First-principles data

The complex formed by the fluorine interstitial and a magnesium substitutional on zinc in GaInO4Zn (P2/m, monoclinic) (host with row-type Ga–Zn order, defect in charge state q = -1) was studied in DFT (r2SCAN) (remark: such values missed their lab check, which had only other elements), where its initial-state Ga 2p BE shift vs. pristine bulk (one atom, 2.5 Å from defect center) equals -0.52 eV, its initial-state Zn 2p BE shift vs. pristine bulk (one atom, 2.5 Å from defect center) equals -0.64 eV, its initial-state In 3d BE shift vs. pristine bulk (one atom, 3.1 Å from defect center) equals -0.18 eV, its initial-state In 3d BE shift vs. pristine bulk (one atom, 3.2 Å from defect center) equals -0.19 eV, its initial-state Ga 2p BE shift vs. pristine bulk (one atom, 3.2 Å from defect center) equals -0.43 eV and its initial-state In 3d BE shift vs. pristine bulk (one atom, 3.9 Å from defect center) equals -0.17 eV.